First-principles data

We ran PBE on a 2D sheet of TaSnSe$_{4}$ and found that its work function is 5.21 eV.
We ran PBEsol on L10 TiGa [P4/mmm] and found that its volume is 15.1 Å³/atom.